Computed values

rVV10 predicts that NiNb2O6 [Pbcn] (remark: in its own antiferromagnetic order) has a net moment of 0.0 μB/atom.
revPBE+D3 predicts that Eu2W3O12 [C2/c] (remark: D3 may have made this false) has a net moment of 0.7 μB/atom.